| Compound | Case | Functional | Remark | Infrared intensity (per cell, field normal to the surface) [km/mol] |
|---|---|---|---|---|
| α-cristobalite SiO2(101) with a single-silanol density of 4.9 nm⁻² | band of the wag of CH2 bonded to C and O (the lower in wavenumber of 2 such; one mode per cell) at the reacting site after the step O-HfCl3* + glycol → O-HfCl2(OCH2CH2OH)* + HCl (earlier: HfCl4 binds at O-H and loses Cl as HCl), in-plane cell area of 1.6 nm² | r²SCAN+rVV10 | not checked against measurements; the product may have lower forms | 1.1 |